Relaxed structures from a DFT study of W on Si's site near the interface of SiO2 on Si3N4

They can include metastable forms and reference structures, such as a clean host or a free molecule. Learned potentials proposed many of the starting structures, and made any amorphous part.

A periodic cell (H11N81O75Si96W, charge -4), relaxed in r2SCAN:
264
Lattice="11.3 0 0 0 11.3 0 0.0291 0.0511 25.4063" pbc="T T T"
O 8.481 8.878 0.002
O 6.353 10.154 0.12
O 9.041 5.908 0.34
N 1.843 6.467 0.271
Si 6.943 8.643 0.26
Si 3.227 9.72 0.292
O 10.566 10.596 0.334
N 10.76 7.853 0.42
Si 9.608 2.162 0.663
O 5.068 5.973 0.739
O 11.074 2.822 0.814
N 4.253 8.406 0.801
Si 1.147 1.902 0.949
N 1.704 9.243 0.87
Si 3.423 3.942 0.97
N 3.796 11.132 1.042
Si 6.127 4.798 1.071
Si 5.533 10.929 1.249
O 2.531 2.589 1.33
N 8.339 3.07 1.28
Si 10.061 6.597 1.407
N 6.265 1.081 1.523
N 5.038 3.572 1.63
N 9.243 0.806 1.838
N 6.687 7.972 1.826
Si 1.587 6.094 1.887
Si 10.649 11.106 1.917
N 11.242 5.477 1.959
Si 7.76 1.586 2.075
N 0.705 0.865 2.212
N 2.783 4.972 2.275
N 7.15 5.281 2.404
Si 5.086 8.422 2.365
Si 5.464 2.221 2.607
Si 1.352 9.126 2.584
Si 8.06 3.881 2.784
N 5.252 10.062 2.766
Si 3.773 10.983 2.831
N 9.203 7.089 2.899
N 11.024 9.728 2.852
Si 7.447 6.92 2.952
H 10.304 9.024 2.979
N 1.547 7.479 3.069
N 7.036 2.564 3.366
Si 11.039 4.601 3.43
H 3.729 6.819 3.409
N 4.304 1.219 3.468
N 2.422 10.146 3.502
N 0.951 3.419 3.674
N 9.518 3.849 3.72
N 4.456 7.478 3.657
Si 0.741 1.707 3.796
Si 2.504 4.249 3.765
H 9.759 1.891 4.098
N 10.495 1.289 4.433
N 11.227 5.97 4.619
Si 9.735 6.718 4.556
N 6.881 7.386 4.566
N 3.658 3.464 4.675
Si 1.467 6.819 4.731
N 1.988 1.132 4.839
N 2.501 5.538 4.833
Si 3.566 1.834 4.913
Si 5.284 7.186 5.143
Si 1.933 10.717 5.095
N 8.521 5.565 5.161
H 7.4 2.492 5.255
Si 9.078 4.003 5.454
N 0.356 10.44 5.669
Si 10.31 0.354 5.801
N 9.317 7.821 5.837
Si 7.839 6.871 5.922
N 8.094 2.71 5.977
N 4.968 5.669 5.955
Si 3.493 4.715 6.054
N 1.903 7.7 6.184
N 3.129 10.176 6.243
H 11.04 4.81 6.303
N 8.935 10.735 6.298
H 5.607 10.691 6.439
N 4.216 1.552 6.485
N 5.099 8.281 6.532
N 10.297 4.185 6.596
Si 3.389 8.537 6.776
Si 9.316 9.131 6.898
Si 4.348 11.21 6.97
N 10.783 0.886 7.327
N 2.269 5.183 7.427
Si 5.848 5.3 7.399
N 7.059 6.602 7.403
Si 0.395 10.667 7.374
Si 4.401 3.032 7.454
Si 7.478 2.518 7.596
N 6.121 3.584 7.647
Si 1.863 6.789 7.727
Si 6.352 8.169 7.839
N 7.721 9.198 7.75
Si 7.982 10.946 7.799
N 6.813 0.932 7.994
N 10.796 9.316 7.95
N 1.659 0.21 8.154
Si 10.341 3.763 8.22
N 0.676 3.142 8.304
N 3.189 7.724 8.316
Si 0.57 1.49 8.473
N 8.98 2.733 8.524
Si 2.066 4.037 8.673
N 4.261 11.025 8.701
N 4.955 5.583 8.826
N 3.416 3.032 8.912
N 0.631 7.005 8.961
N 8.935 11.186 9.213
Si 0.291 8.654 9.304
Si 5.665 0.558 9.385
Si 4.309 7.025 9.424
Si 2.65 11.032 9.448
H 5.203 4.905 9.535
N 10.271 4.885 9.524
N 5.618 8.168 9.452
Si 9.443 1.495 9.639
N 1.737 9.587 9.89
N 11.117 1.313 10.033
H 9.386 4.903 10.008
N 1.722 4.826 10.195
Si 0.283 5.764 10.164
N 6.521 10.619 10.25
N 5.295 1.77 10.402
Si 3.736 2.265 10.476
N 2.486 1.004 10.646
Si 8.064 11.189 10.676
Si 5.863 9.174 10.813
N 10.908 8.75 10.887
N 8.417 1.587 10.995
N 3.849 6.515 11.032
H 8.803 7.106 10.984
Si 2.907 5.032 11.387
Si 0.78 1.077 11.455
Si 1.163 9.314 11.474
Si 9.98 7.588 11.721
N 3.613 3.513 11.781
N 11.159 6.291 11.806
N 4.442 9.206 11.901
O 6.984 8.737 11.963
Si 3.735 7.671 12.292
N 0.91 10.759 12.301
N 8.651 10.778 12.274
N 2.018 8.08 12.431
Si 8.992 1.208 12.533
N 10.619 1.669 12.694
O 2.216 5.487 12.812
Si 1.121 6.672 12.915
O 5.609 4.712 12.994
Si 7.374 9.961 12.996
N 6.027 11.075 13.069
Si 4.464 3.55 13.284
N 9.596 8.182 13.296
Si 4.547 10.267 13.301
H 10.086 9.062 13.438
O 3.219 11.151 13.591
O 7.923 1.685 13.706
O 5.276 2.244 13.747
N 4.644 7.062 13.755
Si 1.632 10.824 13.813
Si 5.986 5.966 13.928
O 7.45 6.734 13.917
Si 6.415 1.162 13.985
Si 0.046 1.953 14.147
O 1.117 3.164 14.263
O 0.758 6.924 14.501
Si 8.4 7.954 14.492
O 0.862 0.636 14.679
O 3.546 3.814 14.678
N 7.533 9.436 14.653
O 1.425 9.5 14.722
N 4.798 9.551 14.903
Si 4.464 7.928 15.231
O 10.244 2.275 15.293
O 6.159 5.195 15.37
Si 1.462 8.064 15.426
O 6.344 0.522 15.508
Si 2.197 3.33 15.454
Si 6.244 10.182 15.614
O 2.981 7.652 15.799
O 9.107 7.753 15.946
O 2.385 1.902 16.287
O 5.531 7.413 16.383
O 1.491 4.376 16.55
Si 6.268 6.005 16.75
Si 10.222 2.005 16.859
O 10.422 5.739 16.86
O 0.77 8.226 16.883
O 8.717 1.562 17.186
Si 9.261 6.797 17.231
O 6.136 9.936 17.24
O 0.043 0.938 17.316
Si 1.653 0.884 17.371
O 7.762 6.16 17.376
Si 0.163 4.659 17.471
O 1.946 10.556 17.495
O 10.575 3.335 17.691
O 5.443 5.147 17.813
Si 1.197 9.223 18.098
O 4.643 2.769 18.354
Si 7.926 1.776 18.562
O 7.227 3.241 18.631
Si 5.804 10.741 18.604
O 6.785 0.69 18.714
O 9.655 7.511 18.652
O 4.347 0.134 18.762
O 2.227 1.535 18.754
Si 5.742 3.892 18.766
O 11.088 9.697 18.755
O 0.524 5.155 18.957
Si 3.796 1.619 19.128
O 2.056 8.329 19.187
Si 9.964 8.84 19.549
O 9 1.453 19.715
O 8.54 9.575 19.743
O 6.005 9.792 19.913
O 5.628 4.532 20.237
O 3.788 6.51 20.298
Si 2.461 7.444 20.517
Si 0.698 4.948 20.551
O 3.914 2.096 20.666
O 1.814 3.787 20.706
Si 7.343 9.783 20.837
O 1.275 6.416 21.002
O 10.571 8.727 21.06
Si 4.777 5.542 21.177
Si 8.889 0.952 21.251
O 10.639 4.468 21.346
Si 3.043 3.144 21.545
O 7.594 11.268 21.49
O 10.162 11.322 21.587
O 2.841 8.497 21.686
O 7.281 8.607 21.94
O 8.806 2.388 22.008
O 3.895 4.459 22.042
O 5.812 6.431 22.015
Si 10.815 9.95 22.146
O 1.093 10.288 22.326
Si 9.991 3.428 22.476
O 2.479 2.216 22.707
O 11.133 2.351 22.839
Si 6.849 7.331 22.891
Si 2.166 9.231 22.959
O 8.14 6.401 23.234
O 10.116 9.476 23.509
Si 1.21 2.509 23.666
O 9.354 4.233 23.724
O 1.224 8.195 23.756
O 3.809 6.785 23.917
O 3.211 9.85 24.034
O 1.181 4.051 24.107
W 2.768 5.174 24.425
Si 8.369 5.313 24.448
N 6.231 7.8 24.398
H 9.416 1.705 24.714
O 3.915 3.738 24.671
O 1.306 1.386 24.831
O 6.954 4.742 25.006
Si 4.767 7.238 25.117
Si 10.027 9.272 25.119
Si 1.122 7.953 25.361

A periodic cell (H11N81O75Si96W, charge -3, net moment 1 μB), relaxed in r2SCAN:
264
Lattice="11.3 0 0 0 11.3 0 0.0291 0.0511 25.4063" pbc="T T T"
O 8.491 8.889 0.027
O 6.364 10.18 0.139
O 9.057 5.908 0.341
N 1.863 6.49 0.295
Si 6.948 8.666 0.272
Si 3.235 9.756 0.301
O 10.569 10.611 0.342
N 10.774 7.866 0.426
Si 9.616 2.183 0.666
O 11.082 2.844 0.828
O 5.045 5.979 0.75
N 4.259 8.439 0.819
N 1.711 9.269 0.869
Si 1.151 1.918 0.959
Si 3.448 3.942 0.997
Si 6.129 4.819 1.079
N 3.805 11.168 1.06
O 2.538 2.603 1.334
N 8.342 3.088 1.281
Si 5.539 10.953 1.265
Si 10.073 6.606 1.402
N 6.269 1.101 1.558
N 5.051 3.588 1.667
N 9.254 0.83 1.848
N 6.683 7.997 1.842
Si 1.602 6.108 1.906
Si 10.655 11.126 1.922
N 11.259 5.489 1.964
Si 7.772 1.608 2.086
N 0.716 0.883 2.226
N 2.795 4.967 2.293
N 7.156 5.303 2.402
Si 5.088 8.46 2.385
Si 5.484 2.24 2.644
Si 1.354 9.156 2.576
Si 8.073 3.906 2.782
N 5.254 10.101 2.789
N 9.209 7.103 2.891
N 11.028 9.748 2.858
Si 3.781 11.035 2.853
Si 7.449 6.936 2.953
H 10.312 9.038 2.969
N 1.543 7.509 3.069
N 7.058 2.59 3.382
Si 11.054 4.603 3.425
H 3.7 6.887 3.439
N 4.307 1.278 3.54
N 2.425 10.178 3.49
N 0.968 3.427 3.694
N 9.541 3.849 3.709
N 4.456 7.513 3.677
Si 0.765 1.714 3.816
Si 2.506 4.26 3.795
H 9.778 1.879 4.099
N 10.52 1.294 4.448
Si 9.728 6.706 4.533
N 11.228 5.971 4.619
N 6.882 7.397 4.574
Si 1.444 6.857 4.721
N 3.583 3.494 4.846
N 2.514 5.606 4.796
N 2.003 1.138 4.882
Si 3.578 1.854 5.036
N 8.491 5.553 5.106
Si 1.935 10.716 5.083
H 7.456 2.448 5.214
Si 5.289 7.203 5.152
Si 9.08 4.01 5.435
N 0.371 10.424 5.667
Si 10.334 0.33 5.793
N 9.33 7.777 5.84
N 8.141 2.68 5.943
Si 7.84 6.85 5.917
Si 3.441 4.821 6.04
N 4.95 5.676 5.983
N 1.886 7.708 6.191
N 3.118 10.142 6.211
H 5.607 10.693 6.289
N 8.977 10.684 6.276
H 10.936 4.941 6.356
N 5.107 8.284 6.547
N 4.224 1.537 6.61
N 10.223 4.277 6.635
Si 3.39 8.523 6.779
Si 9.351 9.086 6.89
Si 4.357 11.141 6.899
N 10.783 0.854 7.334
N 2.255 5.184 7.384
Si 5.85 5.27 7.399
N 7.061 6.577 7.396
Si 0.414 10.652 7.374
Si 7.53 2.483 7.548
N 6.187 3.576 7.63
Si 1.844 6.796 7.721
Si 6.37 8.149 7.843
N 7.75 9.168 7.751
Si 8.051 10.903 7.763
N 6.87 0.86 7.873
Si 4.614 2.745 7.917
N 10.81 9.3 7.945
N 1.676 0.209 8.153
Si 10.283 3.781 8.234
N 0.601 3.152 8.278
N 3.191 7.692 8.31
Si 0.569 1.488 8.465
N 8.983 2.692 8.521
Si 1.951 4.082 8.638
N 4.299 10.835 8.613
N 4.966 5.557 8.834
N 3.239 3.096 8.903
N 0.603 6.981 8.942
Si 5.693 0.445 9.164
N 8.921 11.17 9.23
Si 0.288 8.634 9.303
Si 4.322 7.013 9.419
Si 2.69 10.959 9.406
N 10.214 4.895 9.55
N 5.633 8.163 9.458
N 5.162 1.951 9.594
H 5.322 4.979 9.588
Si 9.465 1.471 9.653
N 1.746 9.547 9.872
N 11.147 1.303 10.04
H 9.385 4.803 10.117
N 1.681 4.846 10.177
Si 0.237 5.768 10.179
N 6.441 10.704 10.291
Si 3.647 2.268 10.364
N 2.622 0.9 10.623
Si 8.03 11.21 10.681
Si 5.834 9.19 10.814
N 10.914 8.738 10.886
N 8.403 1.602 10.992
N 3.857 6.499 11.019
H 8.794 7.117 10.998
Si 2.911 5.014 11.336
Si 0.796 1.086 11.494
Si 1.175 9.298 11.467
N 3.668 3.478 11.699
Si 9.973 7.594 11.736
N 11.141 6.285 11.82
O 6.981 8.762 11.931
N 4.428 9.196 11.905
Si 3.733 7.65 12.29
N 0.933 10.745 12.29
N 8.621 10.786 12.266
N 2.018 8.048 12.417
Si 8.974 1.207 12.54
N 10.59 1.642 12.703
O 2.22 5.441 12.771
Si 1.13 6.638 12.909
O 5.588 4.709 12.98
Si 7.362 9.958 13.001
N 6.007 11.07 13.066
Si 4.452 3.538 13.259
N 9.584 8.193 13.305
Si 4.531 10.252 13.316
H 10.099 9.054 13.472
O 3.212 11.144 13.611
O 7.903 1.677 13.711
O 5.273 2.225 13.673
N 4.634 7.049 13.75
Si 1.625 10.805 13.819
Si 5.978 5.957 13.925
O 7.436 6.738 13.905
Si 6.4 1.148 13.996
Si 0.021 1.933 14.152
O 1.097 3.142 14.255
O 0.778 6.889 14.496
Si 8.388 7.951 14.499
O 3.527 3.78 14.639
O 0.84 0.613 14.674
N 7.517 9.435 14.654
O 1.42 9.469 14.707
N 4.79 9.534 14.906
Si 4.46 7.909 15.234
O 10.226 2.262 15.299
Si 2.181 3.309 15.441
O 6.158 5.177 15.358
Si 1.463 8.039 15.428
O 6.313 0.516 15.513
Si 6.227 10.172 15.628
O 2.981 7.632 15.805
O 9.095 7.749 15.949
O 2.376 1.885 16.275
O 5.542 7.397 16.369
O 1.49 4.364 16.534
Si 6.273 5.986 16.744
Si 10.214 2.001 16.868
O 10.429 5.741 16.857
O 0.769 8.213 16.881
O 8.707 1.563 17.194
Si 9.261 6.789 17.235
O 6.122 9.929 17.249
O 0.036 0.934 17.318
Si 1.646 0.876 17.372
O 7.767 6.138 17.367
Si 0.167 4.656 17.465
O 1.939 10.549 17.488
O 10.575 3.335 17.689
O 5.443 5.136 17.806
Si 1.192 9.216 18.095
O 4.639 2.767 18.36
Si 7.92 1.773 18.572
O 7.222 3.238 18.647
Si 5.796 10.738 18.616
O 6.781 0.684 18.717
O 2.222 1.534 18.749
O 9.648 7.506 18.656
O 4.34 0.13 18.769
Si 5.738 3.89 18.774
O 11.082 9.689 18.75
O 0.537 5.152 18.95
Si 3.789 1.617 19.131
O 2.055 8.331 19.188
Si 9.96 8.837 19.552
O 8.999 1.449 19.72
O 8.537 9.572 19.752
O 6.001 9.791 19.923
O 5.62 4.54 20.241
O 3.788 6.516 20.308
Si 0.699 4.953 20.546
Si 2.461 7.451 20.52
O 3.906 2.096 20.669
O 1.813 3.792 20.718
Si 7.341 9.786 20.844
O 1.273 6.421 21.002
O 10.574 8.733 21.064
Si 4.775 5.549 21.186
Si 8.889 0.954 21.258
O 10.636 4.478 21.34
Si 3.047 3.151 21.547
O 7.595 11.271 21.497
O 10.165 11.329 21.602
O 2.844 8.504 21.691
O 8.811 2.392 22.012
O 5.804 6.436 22.036
O 7.275 8.616 21.954
O 3.895 4.465 22.057
Si 10.817 9.954 22.151
O 1.095 10.294 22.338
Si 9.987 3.44 22.47
O 2.495 2.236 22.729
O 11.141 2.379 22.846
Si 6.845 7.341 22.901
Si 2.176 9.243 22.963
O 8.138 6.416 23.246
O 10.124 9.476 23.517
Si 1.216 2.524 23.67
O 9.351 4.242 23.722
O 1.245 8.196 23.764
O 3.811 6.8 23.945
O 3.218 9.869 24.043
O 1.203 4.073 24.115
W 2.755 5.203 24.441
N 6.235 7.818 24.415
Si 8.371 5.324 24.45
H 9.433 1.72 24.719
O 3.925 3.779 24.717
O 1.306 1.408 24.84
O 6.951 4.765 25.017
Si 4.773 7.265 25.138
Si 10.033 9.285 25.126
Si 1.134 7.973 25.368

A periodic cell (H11N81O75Si96W), relaxed in r2SCAN:
264
Lattice="11.3 0 0 0 11.3 0 0.0291 0.0511 25.4063" pbc="T T T"
O 8.453 8.95 0.046
O 6.302 10.196 0.142
O 9.043 5.915 0.344
N 1.78 6.533 0.325
Si 6.916 8.697 0.277
Si 3.218 9.779 0.3
O 10.554 10.649 0.333
N 10.724 7.911 0.436
Si 9.589 2.23 0.651
O 11.06 2.896 0.823
O 5.01 5.973 0.783
N 4.209 8.433 0.828
N 1.684 9.308 0.873
Si 1.118 1.958 0.962
Si 3.478 3.936 1.061
Si 6.13 4.83 1.078
N 3.772 11.196 1.076
O 2.517 2.638 1.325
N 8.307 3.117 1.284
Si 5.505 10.976 1.277
Si 10.032 6.638 1.404
N 6.251 1.109 1.597
N 5.056 3.588 1.697
N 9.242 0.874 1.84
N 6.643 8.022 1.852
Si 10.628 11.163 1.908
N 11.235 5.525 1.977
Si 1.563 6.154 1.953
Si 7.76 1.631 2.089
N 0.695 0.919 2.228
N 2.773 4.984 2.271
N 7.133 5.322 2.412
Si 5.049 8.485 2.396
Si 1.314 9.216 2.574
Si 5.487 2.244 2.684
Si 8.053 3.928 2.789
N 5.212 10.128 2.805
N 9.172 7.124 2.897
N 10.991 9.794 2.86
Si 3.748 11.074 2.87
Si 7.413 6.957 2.953
H 10.277 9.079 2.956
N 1.493 7.567 3.07
N 7.055 2.607 3.403
Si 11.02 4.623 3.427
H 3.639 6.948 3.471
N 2.391 10.215 3.503
N 4.268 1.336 3.586
N 0.94 3.444 3.686
N 9.522 3.859 3.714
N 4.421 7.543 3.699
Si 0.734 1.726 3.825
Si 2.458 4.266 3.782
H 9.736 1.849 4.064
N 10.491 1.309 4.454
Si 9.682 6.718 4.532
N 11.188 5.996 4.628
N 6.848 7.389 4.588
N 2.453 5.686 4.69
Si 1.366 6.927 4.71
N 1.966 1.16 4.919
N 3.465 3.546 4.975
Si 3.531 1.886 5.098
N 8.461 5.55 5.111
Si 1.905 10.731 5.096
H 7.414 2.481 5.197
Si 5.262 7.228 5.162
Si 9.058 4.013 5.437
N 0.341 10.411 5.668
Si 10.299 0.317 5.776
N 8.081 2.708 5.947
Si 3.32 5.001 5.939
Si 7.809 6.84 5.925
N 9.291 7.773 5.851
N 4.88 5.682 6.019
N 1.871 7.699 6.206
N 3.086 10.146 6.231
H 10.904 4.959 6.347
N 8.936 10.683 6.268
H 5.567 10.687 6.397
N 10.21 4.276 6.633
N 5.083 8.287 6.563
N 4.189 1.542 6.675
Si 3.369 8.527 6.796
Si 9.312 9.083 6.891
Si 4.297 11.136 6.957
N 10.752 0.854 7.312
N 2.287 5.169 7.354
Si 5.805 5.274 7.428
N 7.022 6.553 7.401
Si 0.373 10.64 7.374
Si 7.486 2.489 7.54
N 6.08 3.545 7.641
Si 1.838 6.793 7.734
N 7.715 9.162 7.747
Si 8 10.898 7.746
N 6.814 0.869 7.914
Si 6.347 8.137 7.858
N 10.775 9.289 7.952
N 1.647 0.204 8.149
Si 4.691 2.552 8.082
Si 10.272 3.79 8.232
N 0.606 3.154 8.273
N 3.178 7.687 8.324
Si 0.548 1.492 8.412
N 8.942 2.714 8.501
Si 1.975 4.065 8.623
N 4.234 10.843 8.688
N 4.914 5.541 8.848
N 3.283 3.09 8.882
N 0.594 6.952 8.94
Si 5.68 0.37 9.233
N 8.893 11.169 9.191
Si 0.25 8.606 9.303
Si 4.308 7.014 9.444
Si 2.613 10.962 9.435
N 5.631 8.144 9.469
Si 9.417 1.469 9.594
N 10.234 4.855 9.578
H 5.288 4.981 9.607
N 5.115 1.86 9.707
N 1.708 9.544 9.875
N 11.102 1.273 9.976
H 9.374 4.846 10.106
N 1.722 4.832 10.159
Si 0.256 5.738 10.2
N 6.48 10.647 10.3
Si 3.584 2.295 10.418
N 2.432 0.989 10.673
Si 8.066 11.178 10.68
Si 5.876 9.138 10.847
N 10.909 8.685 10.895
N 8.447 1.581 10.989
N 3.873 6.494 11.04
H 8.8 7.046 11.042
Si 0.662 0.864 11.379
Si 2.935 5.02 11.353
Si 1.181 9.212 11.471
N 3.679 3.474 11.717
N 11.172 6.248 11.838
Si 9.977 7.538 11.771
O 7.048 8.737 11.937
N 4.472 9.178 11.915
N 8.713 10.754 12.24
Si 3.77 7.64 12.324
N 0.953 10.677 12.284
N 2.04 8.011 12.409
Si 9.088 1.17 12.5
N 10.79 1.598 12.606
O 2.236 5.408 12.783
Si 1.155 6.607 12.938
O 5.612 4.736 12.959
Si 7.444 9.936 13.009
N 6.094 11.064 13.04
Si 4.529 3.533 13.266
N 9.616 8.152 13.331
Si 4.612 10.25 13.318
H 10.188 8.967 13.533
O 3.264 11.134 13.534
O 5.411 2.238 13.604
O 8.049 1.635 13.688
N 4.655 7.054 13.768
Si 1.702 10.748 13.81
Si 6.003 5.958 13.945
O 7.458 6.74 13.932
Si 6.514 1.144 13.967
Si 0.117 1.89 14.145
O 1.199 3.081 14.202
O 0.836 6.872 14.52
Si 8.419 7.938 14.538
O 0.913 0.563 14.639
O 3.604 3.733 14.634
O 1.516 9.423 14.689
N 7.574 9.44 14.66
N 4.845 9.55 14.903
O 10.262 2.193 15.215
Si 4.513 7.924 15.258
Si 2.248 3.284 15.435
O 6.163 5.161 15.365
O 6.395 0.531 15.482
Si 1.524 8.014 15.464
Si 6.284 10.19 15.636
O 3.045 7.629 15.849
O 9.13 7.768 15.979
O 2.411 1.863 16.263
O 5.626 7.41 16.353
O 1.533 4.359 16.476
Si 6.321 5.98 16.749
Si 10.23 1.993 16.812
O 10.502 5.776 16.84
O 0.8 8.227 16.886
O 8.721 1.589 17.153
Si 9.308 6.784 17.248
O 6.142 9.957 17.245
O 0.059 0.94 17.272
O 7.826 6.103 17.344
Si 1.668 0.881 17.383
Si 0.215 4.657 17.421
O 1.958 10.559 17.498
O 10.596 3.35 17.578
O 5.475 5.171 17.827
Si 1.206 9.232 18.108
O 4.648 2.802 18.373
Si 7.943 1.796 18.545
O 7.242 3.258 18.637
Si 5.809 10.768 18.614
O 6.806 0.705 18.697
O 2.23 1.566 18.749
O 9.678 7.491 18.676
O 11.088 9.694 18.749
O 4.355 0.164 18.763
Si 5.762 3.912 18.784
O 0.592 5.098 18.92
Si 3.8 1.646 19.135
O 2.072 8.353 19.196
Si 9.971 8.838 19.555
O 9.029 1.467 19.689
O 8.543 9.562 19.756
O 6.006 9.816 19.917
O 5.639 4.55 20.259
O 3.789 6.518 20.306
Si 0.702 4.959 20.523
Si 2.465 7.454 20.511
O 3.905 2.113 20.681
O 1.802 3.797 20.771
Si 7.344 9.808 20.836
O 1.263 6.431 20.973
O 10.586 8.752 21.07
Si 8.899 0.976 21.226
Si 4.783 5.563 21.184
O 10.623 4.51 21.312
O 7.61 11.294 21.477
O 10.178 0.064 21.603
Si 3.071 3.181 21.556
O 2.843 8.489 21.709
O 8.813 2.413 21.987
O 7.26 8.657 21.972
O 3.905 4.494 22.083
O 5.783 6.468 22.056
Si 10.81 9.979 22.142
Si 9.967 3.479 22.431
O 1.09 10.31 22.364
O 2.545 2.293 22.783
O 11.146 2.443 22.835
Si 6.834 7.375 22.893
Si 2.171 9.253 22.954
O 8.127 6.455 23.257
O 10.113 9.498 23.515
Si 1.218 2.543 23.639
O 9.342 4.269 23.707
O 1.256 8.185 23.774
O 3.806 6.74 23.977
O 1.226 4.149 24.067
O 3.209 9.869 24.051
Si 8.358 5.346 24.435
N 6.215 7.829 24.427
W 2.578 5.364 24.452
H 9.415 1.766 24.705
O 1.284 1.47 24.842
O 3.835 4.01 24.825
O 6.933 4.792 25.016
Si 9.988 9.335 25.114
Si 4.786 7.264 25.164
Si 1.066 8.052 25.372
